First-principles data

compound & system & functional & remark & result \\
\hline
monoclinic HfO$_2$ & interstitial Ca (Ca$_{\mathrm{i}}$) diffusion, 2+ charge state & RPA+ on HSE06's orbitals & this method missed its lab check & migration barrier (within the (-1 0 2) plane) 2.43 eV \\
AlN & Ag migration by the interstitial mechanism, wurtzite, charge +1 & RPA+ on r2SCAN's orbitals & this method missed its lab check & migration barrier (within the (0 0 1) plane) 1.02 eV \\
bulk 2H-WS$_2$ & interstitial Li (Li$_{\mathrm{i}}$) diffusion, 1+ charge state & HSE06 & this method missed its lab check & migration barrier (within the (0 0 1) plane) 0.49 eV \\
ordered zinc-blende In$_{0.5}$Ga$_{0.5}$As & interstitial Mn (Mn$_{\mathrm{i}}$) diffusion, 2+ charge state, unpaired electrons: 5 & HSE06 & - & migration barrier (within the (0 0 1) plane) 0.79 eV \\